La7Bi3N2 (space group No. 139), Bi-site P (9-fold site), 1 out of 6 | r2SCAN meta-GGA | substitutional energy: 0.0 eV
ordered Hg0.2Zn0.8S0.6Te0.4 (space group No. 160), (11-20)-oriented surface, film 4.1 angstroms in thickness | DFT (PBEsol) | E_surf: 0.2 J m⁻²
BeCu2Br4 (space group I-42m), (100) surface, 14.0 Å film | SCAN+rVV10 (remark: doubtful: it includes the strain energy of another functional's geometry) | E_surf: 0.2 J m⁻²
ordered Ta0.25Nb0.75Ni4Al (space group No. 215) | PET-OMat-S (machine-learned potential) | largest normal-mode wavenumber at the simulation cell's Brillouin-zone center: 418.6 cm⁻¹
NbRhAl2 (space group No. 123) | r2SCAN meta-GGA | DOS within ~0.2 eV of E_F: 0.358 states/eV per atom | Fermi-surface average of v_F: 5.182 10⁵ m/s
Mg2Sc2Ag3 (space group No. 166) | HSE12 | DOS within ~0.4 eV of E_F: 0.411 states/eV per atom
BaIrPdO6 (space group No. 149), neutral interstitial Ba, periodic cell with 27 atoms | r2SCAN-L | net spin magnetization integrated over the cell: 7 μ_B | largest local magnetic moment (spin contribution): 1.084 μ_B
Sc5AsTe5 (space group No. 12), Sc-site Lu (site 3 of 3), 1 out of 20 | r2SCAN+SOC (remark: doubtful: it includes the strain energy of another functional's geometry) | substitutional energy: -0.1 eV